{"compound": "Ni4SeTe3", "space_group": "P-6m2", "method": "DFT (PBE)", "mean atomic volume [Å³/atom]": 17.7}